Simulation summary

CHCHC(a) → CHC(a) + CH(a) at the Si-terminated MoSi2(112) surface, tetragonal polymorph by harmonic transition-state theory on RPBE//rev-vdW-DF2 (remark: the surface itself rearranges; a much lower path may exist) -> lg(k_rev/s⁻¹) at 300 °C, site-normalised, unit coverages -7.6
aqueous cleavage of the Si-O bond of Si(OH)-O at a corner of the prism Si6O9, on the edge between its two triangles, whose other corners bear H (a cluster model of SiO2) by water, microsolvated by 3 additional waters, in pure water, associative channel by ωB97M-V/SMD//B3LYP-D4 (remark: this method missed its lab check) -> electronic complexation energy (reactant complex minus separated reactants) -41.1 kJ/mol, electronic energy of TS1 (Si–O bond formation) relative to the isolated reactants -9.2 kJ/mol, relative electronic energy of the first intermediate (adduct, separated reactants = 0) -19.2 kJ/mol, ΔE_elec of transition state TS2 (2-fold H transfer) vs. separated reactants 19.4 kJ/mol, electronic energy of the second intermediate (adduct) relative to the isolated reactants 14.7 kJ/mol, electronic energy of the third transition state relative to the separated reactants (Si-O breaks and 2 H transfers) 47.4 kJ/mol
the Σ83 (119)[1-10] symmetric tilt grain boundary in rock-salt TiC by DFT (r2SCAN) (remark: a lower structure may exist) -> nearest-neighbor C-C distance 1.39 Å, minimum interatomic distance between C and Ti 1.97 Å, nearest-neighbor Ti-Ti distance 2.86 Å
a-GaZnO (Ga:Zn = 1:5), Zn atom (with a share of the trapped electrons; neighbours O at 1.99, 2.00 and 2.12 Å; nearest metal Zn at 2.46 Å; 1.77 Å from the defect) at an O vacancy holding one H (charge -1; as H on metal; the missing O was bonded to 4 Zn; nearest metals Zn at 1.4 Å, Zn at 1.6 Å, Zn at 1.8 Å, Zn at 2.2 Å and Zn at 3.6 Å) by DFT (r2SCAN) (remark: such values missed their lab check; a learned potential made the glass; metals trap two of the electrons, and in HSE06 such forms are almost never as stable as charge +1) -> C_Q(⁶⁷Zn) 17.9 MHz, ηQ 0.42
Mg/Si co-substituted wurtzite GaN with cation-site fractions of 8.33% Mg and 8.33% Si, zero pressure, one Ga40Mg4Si4N48 SQS, single-domain state by DFT-PBEsol (remark: not checked against measurements) -> piezoelectric constant e33 0.78 C/m2, piezoelectric constant e31 -0.44 C/m2, piezoelectric constant e15 -0.30 C/m2, e31,f -0.65 C/m2
N dangling bond (back-bonded to two Si) near the SiO2/Si3N4 interface, distance from interface 2 into the amorphous Si3N4: 6.0 Å by HISS (remark: one site in one model; the same calculation in HSE06 missed its lab check) -> (0/-1) charge transition level above the a-Si3N4 VBM 1.91 eV
H-covered GaN(0001), strained by +1.5% in its plane, reaction H* + H* → H2(g) (recombinative desorption) at two neighbouring top atoms (Ga-H and Ga-H), H on three top atoms in four, 1.08 nm² cell by r2SCAN+rVV10 -> zero-point correction to the activation barrier -0.09 eV, zero-point correction to ΔE_rxn, to the separated products -0.14 eV
O segregated to the Σ11 (113)[1-10] symmetric tilt GB in face-centred cubic Ir, sitting substitutionally on Ir positions, solute excess counted as 2.72 solute atoms per nm² by DFT (r2SCAN) -> min. O-Ir interatomic distance, d_min 1.92 Å, net atomic charge of the O solute from Bader analysis -0.81 e, normal expansion relative to the clean grain boundary -0.04 Å
amorphous In-Ga oxide (In:Ga = 3:1), Ga atom (neighbours O at 1.81, 1.88 and 1.89 Å; nearest metal Ga at 3.29 Å; 1.84 Å from the defect) with the most spin in its sphere at an O vacancy (charge +1; the missing O was bonded to 2 In and 2 Ga; nearest metals Ga at 1.8 Å, Ga at 2.2 Å, In at 2.5 Å, In at 2.6 Å and In at 3.6 Å) by DFT (r2SCAN) (remark: not checked against measurements; a learned potential made the glass; it may ionize in a larger cell; this method's Ga and In couplings were 30 to 70% too small in two measured radicals; the isotropic part lacks core polarization; this form is never the stable one in HSE06) -> ⁶⁹Ga Fermi-contact hyperfine constant 2249 MHz, principal ⁶⁹Ga hyperfine coupling constant of smallest magnitude 2180 MHz, intermediate-magnitude ⁶⁹Ga A-tensor principal component 2182 MHz, principal ⁶⁹Ga HFCC (largest in magnitude) 2383 MHz
Si(100)-(2×1) surface with every surface dimer terminated by one H per atom, etch step (*Si)2SiF2 + F2(g) → (*Si)SiF3 + *SiF (F2 breaking the Si-Si back bond; once the site has reacted with 1 HF), 1.18 nm² supercell by HSE06-D3(BJ)//r2SCAN+rVV10 (remark: not checked against measurements) -> energy of the product relative to the separated reactants -7.60 eV
arsenic dangling bond backed by two gallium atoms in the vicinity of the interface of Al2O3 with arsenic-terminated GaAs(001), 0.7 Å into the GaAs from interface 1, the upper As-terminated (001) face of GaAs against Al2O3, total charge +1, reaction: As-H + H in a bond of the channel → bare As + H2 by HISS + transition-state theory with a kT/h prefactor (remark: one path at one site in one model; the bonds that change differ from those named; an end point may not be fully relaxed; more than one step, with one saddle converged; not checked against measurements) -> log10 of the reverse-reaction rate per second with zero-point vibrational energy correction, 125 °C -7.6, log10 of the reverse-reaction rate per second with zero-point vibrational energy correction, 400 °C 1.0
an adlayer of OH on N/Ti-terminated TiN(100), 1.07 nm² cell by rev-vdW-DF2 (remark: not checked against measurements) -> average formation energy per adsorbate with respect to H2O and H2 gases, 12.1 adsorbates/nm² -0.86 eV
Σ83(119)[1-10] symmetric tilt grain boundary in fcc copper by DFT (r2SCAN) (remark: this method missed its lab check; may depend on the cell's size) -> grain boundary energy per unit area 0.722 J/m2, grain boundary expansion (excess volume per unit area) 0.18 Å
fluorinated monoclinic HfO2(-111), with 18.3 F per nm², surface Hf atom (bonded to 3 O and 4 F, and to O of the adsorbate; 2.1 Å below the adsorbate-free surface's top heavy atom) beside intact adsorbed MoO2Cl2, coverage 0.76 per nm² by r2SCAN ΔSCF on r2SCAN+rVV10 geometries (remark: its lab check passed, but had no case like this; the surface is metastable, as it has a lower form; a bond of the surface opens; less sure for a transition metal in a compound) -> EB(Hf 4f7/2) − EB(substrate Hf 4f7/2) 0.92 eV, initial-state component of the Hf 4f7/2 binding energy shift with respect to the substrate line 0.74 eV, final-state (screening) contribution to the Hf 4f7/2 binding energy shift from the substrate line 0.18 eV
slab model of the monoclinic Hf0.5Zr0.5O2 (111) surface (P21/c, free-standing, 3 cation layers), Hf planes alternating with Zr planes, no capping or adsorbates by r2SCAN+rVV10 (remark: not checked against measurements; the k-mesh can miss a band edge) -> ionisation potential averaged over the two faces 7.08 eV, electron affinity referenced to the mean vacuum level of the two surfaces 2.77 eV, calculated bandgap (counting any surface states) 4.30 eV
the reaction Al(C2H5)Cl* → AlCl* + C2H5* on Al/Ir-terminated IrAl(110) by r2SCAN+rVV10//rev-vdW-DF2 (remark: the same calculation in rev-vdW-DF2 missed its lab check) -> ETS − EIS, with the adsorbed reactant as initial state 0.56 eV